First-principles data

We ran r²SCAN+rVV10 on Al3 Te4 [#166] and found that its width of hyperbolic range is 0.58 eV and its mean interband ε2 from 800 to 2500 nm is 6.8. We ran r²SCAN on Au4 Pd1 Sn3 Sr2 [#115] and found that its width of hyperbolic range is 0.00 eV and its mean interband ε2 from 800 to 2500 nm is 28.